Calculated properties

saddle point for the gas-phase MoO2Br2 + GeH4 → MoH(O)2Br + GeH3Br ligand-exchange reaction, via the spin-singlet route
functional: ωB97X-D3(BJ)
interatomic distance R(Ge-Br) of the incipient bond: 2.64 Å
Mayer's bond order for the nascent germanium-bromine bond: 0.48